Calculated properties

ordered K$_{0.5}$Li$_{0.5}$Sn$_2$Cl$_5$ (space group I422) was studied in PBEsol, where its m$_e$* equals 0.54 mₑ. Within RPA@r2SCAN, 1T-platinum diselenide (remark: doubtful: it includes the strain energy of another functional's geometry) is found to have a ΔH$_f$ of -0.39 eV atom⁻¹. Na2CrO4 (space group R-3) (+1% biaxial strain in the (0001) plane) was studied in HSE06, where its theoretical band gap equals 4.42 eV. manganese mononitride (MnN) (space group I4/mmm) ((001)-plane biaxial strain: +1%) was studied in PET-OMat-S (machine-learned potential), where its volume per atom equals 8.6 A^3/atom. Within LDA, SrBi$_2$O$_6$ (space group P$\bar{3}$1m) (ε_[11$\bar{2}$0] = +1%, uniaxial) is found to have a theoretical minimum direct band gap of 1.445 eV. Within r²SCAN, Cr$_2$Fe (space group Cmcm) is found to have a magnetization M of 0.72 μ_B/atom. TaMn2In (space group P4/mmm) was studied in HSE06, where its magnetization M equals 1.38 μ_B/atom. Within MACE-MPA-0 (machine-learned potential), Sc$_2$BiSb (space group P6$_3$/mmc) is found to have a configurational energy relative to the ordered P3m1 structure containing 25% unlike pairs of -10.72 meV atom⁻¹. Within rVV10, C$_5$H$_8$BrIN$_2$OSe (space group P$\bar{1}$) (remark: doubtful) is found to have a m$_e$* of 3.00 mₑ. MgDy$_2$S$_3$ (space group P$\bar{3}$m1) was studied in HSE06, where its magnetization M equals 1.37 μ_B/atom. LaMnAl$_6$ (space group P4/mmm) ((001)-layered antiferromagnetic order) was studied in MS-B86bl (remark: doubtful: it includes the strain energy of another functional's geometry), where its ΔE vs. FM start equals 18.74 meV per Mn atom. Y$_2$RuZnC (space group P4/mmm) ((100)-plane biaxial strain: -2%) was studied in r²SCAN, where its volume per atom equals 18.4 A^3/atom. TlAu$_2$Sb (space group P4/mmm) was studied in PBEsol, where its volume per atom equals 23.2 A^3/atom. Within AM05, Sr$_2$CuO$_2$ClBr (space group I4mm) is found to have a ΔH$_f$ of -2.14 eV atom⁻¹. Within MACE-MPA-0 (machine-learned potential), Hg3Zn5S6Se2 (space group P3m1) is found to have a ΔH$_f$ of -0.51 eV atom⁻¹. Within r²SCAN, ordered Hf$_{0.75}$Ti$_{0.25}$TaSi (space group Amm2) ((001) in-plane biaxial strain of +2%, no out-of-plane cell relaxation) is found to have an average distance from each atom to its closest neighbor of 2.647 Å, a shortest Ta nearest-neighbour distance of 2.676 Å and a longest Ta bond length in the first coordination shell of 3.407 Å. CaFeNiSi$_2$ (space group I$\bar{4}$m2) ((001)-plane biaxial strain: -2%) was studied in MACE-MPA-0 (machine-learned potential), where its volume per atom equals 15.1 A^3/atom. TiCo$_6$Ge$_6$ (space group P6/mmm) was studied in PET-OMat-S (machine-learned potential), where its volume per atom equals 13.0 A^3/atom. ordered Mg$_{0.6}$Hg$_{0.2}$Zn$_{0.2}$S (space group R3m) was studied in SevenNet-0 (machine-learned potential), where its bulk modulus B$_0$ equals 54 GPa. Au9In4 (space group P-43m) (+1.5% biaxial strain in the (001) plane) was studied in BEEF-vdW, where its N(E) within ~0.4 eV of E$_F$ equals 0.282 states/eV per atom, its strain energy equals 2.880 meV atom⁻¹ and its mean in-plane stress σ$_∥$ (positive = tensile) equals 1.302 GPa. Sb$_4$GaP$_3$As$_2$ (space group Cm) was studied in PET-MAD-S 1.6 (machine-learned potential), where its G$_{Hill}$ equals 21.98 GPa, its Hill Young's modulus E$_H$ equals 51.30 GPa, its Voigt-Reuss-Hill Poisson ratio ν$_{VRH}$ equals 0.167, its polycrystalline longitudinal sound velocity equals 3.183 km s⁻¹, its polycrystalline transverse sound velocity equals 2.013 km s⁻¹ and its Debye temperature (elastic) equals 227.1 K. 4H-silver (ε_[11$\bar{2}$0] = +1%, uniaxial) was studied in HSE06, where its N(E) within ~0.2 eV of E$_F$ equals 0.239 states/eV per atom and its average Fermi velocity equals 15.75 10⁵ m/s. MgCoAgIn (space group P$\bar{4}$2m) (lattice parameters set to MgIrAgIn values) was studied in SCAN+rVV10, where its magnetization M equals 0.41 μ_B/atom. Within PBEsol, ZnTaNi2 (space group P4/mmm) (on the lattice of MgTaNi2) is found to have a N(E) within ~0.2 eV of E$_F$ of 0.930 states/eV per atom and an average Fermi velocity of 3.058 10⁵ m/s. Within TM, Ni$_3$In$_2$ (space group P$\bar{3}$m1) is found to have a volume per atom of 15.2 A^3/atom. Within MACE-MPA-0 (machine-learned potential), Co4NiCu5 (space group P3m1) is found to have a stiffness matrix element C44 of 48.57 GPa, a Voigt-Reuss-Hill Poisson ratio ν$_{VRH}$ of 0.326, a polycrystalline longitudinal sound velocity of 5.212 km s⁻¹, a polycrystalline transverse sound velocity of 2.647 km s⁻¹ and a Debye temperature (elastic) of 392.1 K. PbGeSeO$_6$ (space group P312) (ε_[0001] = -0.75%, uniaxial) was studied in LDA, where its theoretical band gap equals 1.41 eV. Within PBEsol, In$_7$Te (space group Fm$\bar{3}$m) (ε_[111] = -0.8%, uniaxial) (remark: doubtful: the k-mesh, or the interpolation on it, may be too coarse) is found to have a N(E) within ~0.2 eV of E$_F$ of 0.381 states/eV per atom, a strain energy of 0.341 meV atom⁻¹ and a uniaxial stress (tension positive) of -0.496 GPa. Within r²SCAN, Fe3Co (space group Immm) (+4.5% biaxial strain in the (010) plane, other dimensions held) is found to have a magnetization M of 2.56 μ_B/atom. As measured, unstrained Fe3Co (phase not stated) has a saturation moment per atom of 2.5 μB (approximate peak value of Fe-Co alloys near this composition). Within v2-sregTM, rutile tantalum dioxide is found to have a N(E) within ~0.2 eV of E$_F$ of 0.395 states/eV per atom. AgBr$_4$ (space group C2/m) was studied in r2SCAN+D3(BJ), where its unit-cell edge length a equals 7.235 Å, its unit-cell edge length b equals 14.01 Å, its lattice parameter c equals 6.686 Å, its density ρ equals 4.198 g/cc, its average distance from each atom to its closest neighbor equals 2.558 Å and its lattice parameter β (conventional cell) equals 93.36 degrees. SrY$_2$S$_4$ (space group P2/m) was studied in r²SCAN, where its bulk modulus B$_0$ equals 51 GPa.